{"compound": "Y3HfPt4PbBi3", "space_group": "P-43m, No. 215", "system": "temperature: 300, doping: 20", "method": "DFT-r2SCAN", "n-type Nv*K* at 300 K and a carrier density of 10²⁰ cm⁻³": 1.4, "n-type PF_best/PF_worst at 300 K and the optimal doping for the best axis": 1.0, "complexity factor Nv*K* at a hole doping level of 10²⁰ cm⁻³ and T = 300 K": 1.6, "ratio of the maximum p-type power factor along the best axis to the worst-axis power factor at the same carrier concentration and 300 K": 1.0}